Simulation summary

## trigonal Na₃Bi (space group P-3c1, #165), Ge_Bi, 1 in 6
DFT (r2SCAN) results
energy of substitution: 2.06 eV

## rhombohedral KLi₂Au₃P₂ (space group R-3m, #166)
SevenNet-0+D3(BJ) (machine-learned potential) results
formation energy per atom: -0.41 eV per atom

## monoclinic Mg₂HgZnTe₄ (space group Pm, #6)
hybrid DFT (HSE06) results
calculated width of the largest electronic gap close to EF: 1.488 eV
calculated HOMO-LUMO energy gap ΔEHL: 1.488 eV

## cubic Mn₂As (space group F-43m, #216), (1 1 0) face, 5.8 Å film
DFT (LDA) results
remark: doubtful: it includes the strain energy of another functional's geometry
specific surface energy: 2.24 J/m2

## tetragonal Ir₄CuAl₅ (space group P4/mmm, #123)
r2SCAN+D3(BJ) results
average volume per atom: 13.1 Å³ per atom

## orthorhombic ordered AgCl₀.₅Br₀.₅ (space group Fmm2, #42), (0 1 0) face, 5.9 Å film
LAK results
ionisation energy: 6.28 eV

## monoclinic ordered MoS₀.₆Se₁.₄ (space group Cm, #8)
PET-OMAD-S+D3(BJ) (machine-learned potential) results
average volume per atom: 17.9 Å³ per atom

## orthorhombic Tl₃Cd₂I₇ (space group Pbam, #55), (0 1 0) face, 22.1 Å film
hybrid DFT (HSE06) results
CBM depth below vacuum: 3.50 eV

## β-OsP₄, (0 0 1) face, 11.7 Å film
DFT-PBEsol results
specific surface energy: 1.90 J/m2

## cubic MoO₂ (space group Fm-3m, #225), (3 1 1) face, 8.9 Å film
TASK results
magnetic moment per atom: 0.67 μB per atom

## Ca3STe2 (space group P-3m1), neutral Li interstitial, 24-atom cell
DFT (LDA) results
remark: doubtful
total magnetic moment per cell: 0.000 μ_B
largest on-site spin moment: 0.000 μ_B

## tetragonal NbRu₃Co₂Al₄ (space group P4mm, #99)
BEEF-vdW results
remark: doubtful: it includes the strain energy of another functional's geometry
formation energy per atom: -0.55 eV per atom

## Ti₂Pd₂Ag, film, in (100) orientation,, about 15 Å thick (on the ordered crystal's own axes), with Ni for the outermost Pd
DFT-PBEsol results
mean NN distance: 2.603 Å
thickness t measured between outermost atomic centres: 13.17 Å
substituent–host NN distance in the slab: 2.436 Å

## orthorhombic Hf₂TiN₂O₃ (space group Amm2, #38), V_Hf× (site 1 of 3), 48-atom cell
DFT (r2SCAN) results
remark: doubtful: two programs disagree under PBEsol
total magnetic moment per cell: 4 μ_B
largest on-site spin moment: 1.450 μ_B

## PbFCl-type GdOCl
DFT (r2SCAN) results
largest on-site spin moment: 6.921 μ_B

## rhombohedral Ga₄BAs₄Sb (space group R3m, #160), (11-20) face, 5.9 Å film
HISS results
calculated minimum vertical band gap: 0.922 eV

## orthorhombic Co₅NiGa₆ (space group Cmmm, #65), (0 1 0) face, 12.0 Å film
HISS results
calculated E_gap: 0.00 eV

## orthorhombic GaAl₂As₃ (space group Cmc2₁, #36), V_As× (next to 3 Al and 1 Ga), 72-atom cell, from the pure elements
r2SCAN+D4 results
remark: doubtful: it includes the strain energy of another functional's geometry
formation energy E_f: 4.38 eV

## cubic SiO₂ (space group Im-3m, #229), V_O× (site 1 of 2), 24-atom cell, Si-rich
DFT (LDA) results
remark: doubtful: it includes the strain energy of another functional's geometry
formation energy E_f: 1.63 eV

## tetragonal Hf₂FePtSb₂ (space group I-42d, #122)
PET-OMat-S (machine-learned potential) results
bulk modulus K: 138 GPa

## monoclinic MnRhCl₆ (space group C2, #5)
MS-PBEl results
remark: doubtful: it includes the strain energy of another functional's geometry
formation energy per atom: -0.80 eV per atom

## cubic MgRh₂Al (space group Fm-3m, #225), Cᵢ×, 32-atom cell, from the pure elements
hybrid DFT (HSE06) results
remark: doubtful: it includes the strain energy of another functional's geometry
formation energy E_f: 3.04 eV

## orthorhombic LaAuIn₃ (space group Fmm2, #42)
DFT-PBEsol results
elastic Debye temperature θD: 208.3 K

## Cu₃Si, film, in (0001) orientation,, about 8 Å thick, with Pd for the outermost Cu
DFT (r2SCAN) results
remark: doubtful
average DOS within approximately ±0.2 eV of the Fermi level: 0.409 states/eV per atom